Computed values

According to TASK, Pt substituting for Al in chalcopyrite AgAlS2 (space group I-42d) (1 in 10) has a net spin moment of the cell of 3 μB and a largest spin moment on one atom of 1.218 μB.

According to r²SCAN, the neutral Zn vacancy in ZnCdMgO$_{3}$ (space group P$\bar{4}$m2) (48-atom simulation cell) has a net spin moment of the cell of 2 μB and a largest spin moment on one atom of 0.430 μB.

At the HLE16 level, the neutral N vacancy (site 6 of 8) in ordered Sc$_{0.125}$In$_{0.125}$Al$_{0.75}$N (space group P3m1) (64-atom simulation cell) (remark: doubtful: the moment doesn't fit the electron count, so bands are partly filled on this k-mesh) shows a net spin moment of the cell of 0.876 μB and a largest spin moment on one atom of 0.054 μB.

According to PBEsol+SOC, B substituting for C in CdFeC2O6 (space group R-3) (1 in 8) has a net spin moment of the cell of 16.99 μB, a largest spin moment on one atom of 3.721 μB and a largest orbital moment on one atom, in size of 0.206 μB.

According to r²SCAN, a neutral Si-on-Co antisite in CoCu$_{2}$SiO$_{5}$ (space group C2/m) (36-atom simulation cell) (remark: doubtful) has a net spin moment of the cell of 15 μB.

According to SOGGA, the neutral F vacancy in Rb$_{2}$SiH$_{5}$F (space group I4mm) (36-atom simulation cell) has a net spin moment of the cell of 1 μB and a largest spin moment on one atom of 0.097 μB.

According to r²SCAN, K incorporated on the Ba sublattice in ZrBa$_{6}$O$_{8}$ (space group I4/mmm) (1 out of 12) has a net spin moment of the cell of 0.999 μB and a largest spin moment on one atom of 0.084 μB.

According to DD-r2SCANH, Cu incorporated on the Sn sublattice in TiSn$_{2}$O$_{4}$ (space group P4$_{2}$/mbc) (1 out of 8) (remark: doubtful) has a net spin moment of the cell of 0.000 μB and a largest spin moment on one atom of 0.268 μB.

At the r2SCAN+rVV10 level, Ag incorporated on the Al sublattice in delafossite AlCuO$_{2}$ (space group R$\bar{3}$m) (1 out of 16) shows a net spin moment of the cell of 2 μB and a largest spin moment on one atom of 0.617 μB.

According to r2SCAN+D4, As substituting for Te in CdGa2Se2Te2 (space group C2) (1 in 10) has a net spin moment of the cell of 1 μB and a largest spin moment on one atom of 0.415 μB.

At the r²SCAN level, a neutral Zn-on-Br antisite in a sheet of ZnBr$_{2}$ (36-atom simulation cell) shows a net spin moment of the cell of 1 μB and a largest spin moment on one atom of 0.125 μB.

At the optPBE-vdW level, Cl substituting for O in GdVO4 (space group I41/a) (1 in 16) shows a net spin moment of the cell of 29 μB and a largest spin moment on one atom of 6.778 μB.

According to r²SCAN, Cu incorporated on the Mg sublattice (site 1 of 2) in β-MoMgO$_{4}$ (1 out of 4) has a net spin moment of the cell of 1 μB and a largest spin moment on one atom of 0.722 μB.

At the r²SCAN level, the neutral Co vacancy in Co$_{2}$BaP$_{2}$O$_{8}$ (space group R$\bar{3}$) (52-atom simulation cell) shows a net spin moment of the cell of 23 μB and a largest spin moment on one atom of 2.817 μB.

At the rev-vdW-DF2 level, Y incorporated on the Cd sublattice in chalcopyrite CdSiAs$_{2}$ (space group I$\bar{4}$2d) (1 out of 8) (remark: doubtful) shows a net spin moment of the cell of 0.249 μB and a largest spin moment on one atom of 0.054 μB.

According to PBEsol, Mo incorporated on the Mg sublattice in wolframite-type WMgO$_{4}$ (space group P2/c) (1 out of 4) (remark: doubtful: the moment doesn't fit the electron count, so bands are partly filled on this k-mesh) has a net spin moment of the cell of 3.544 μB and a largest spin moment on one atom of 1.552 μB.

According to r²SCAN, a neutral Al-on-Fe antisite in Bi2FeAlO6 (space group R-3) (40-atom cell) (remark: not the ground state) has a net spin moment of the cell of 15 μB and a largest spin moment on one atom of 4.053 μB.

According to r²SCAN, a neutral Lu interstitial in LuWO4Cl (space group P-1) (28-atom cell) (remark: doubtful: the moment doesn't fit the electron count, so bands are partly filled on this k-mesh) has a net spin moment of the cell of 2.51 μB and a largest spin moment on one atom of 1.033 μB.

At the optB88-vdW level, Zr substituting for Ta in K3Ta2BiO9 (space group P-3m1) (1 in 4) (remark: doubtful) shows a net spin moment of the cell of 0.208 μB and a largest spin moment on one atom of 0.027 μB.

At the optB88-vdW level, Cd substituting for Al in CaAlB3O7 (space group Cmme) (1 in 4) shows a net spin moment of the cell of 1 μB and a largest spin moment on one atom of 0.209 μB.

At the r²SCAN level, Fe incorporated on the Co sublattice in CoRu$_{5}$NbTa (space group P4/mmm) (1 out of 4) (remark: doubtful) shows a net spin moment of the cell of 11.16 μB.

According to PBEsol, O incorporated on the N sublattice (site 3 of 3) in TaAlMg$_{2}$N$_{4}$ (space group Pmn2$_{1}$) (1 out of 16) has a net spin moment of the cell of 1 μB and a largest spin moment on one atom of 0.146 μB.

At the HSE06 level, the neutral Sb vacancy in USbTe (space group P4/nmm) (24-atom simulation cell) (remark: doubtful) shows a net spin moment of the cell of 22.22 μB.

According to BLYP, Cu incorporated on the Ca sublattice (site 3 of 3) in CaSiO$_{3}$-walstromite (1 out of 6) has a net spin moment of the cell of 1 μB and a largest spin moment on one atom of 0.558 μB.